First-principles data

Q: What does PBEsol with ACBN0's U's give for orthorhombic CdSiN₂ in No. 33?
A: The average p-shell U value of the most electronegative anion from the ACBN0 functional is 5.0 eV.

Task: estimate the PBEsol with ACBN0's U's result for orthorhombic Sc₂Cr₃O₁₂ in No. 42.
Answer: average p-shell U value of the most electronegative anion from the ACBN0 functional 7.8 eV

Task: estimate the PBEsol with ACBN0's U's result for tetragonal Sr₄SmAsS₄ in No. 87 (remark: 4f levels left out).
Answer: average p-shell U value of the most electronegative anion from the ACBN0 functional 4.9 eV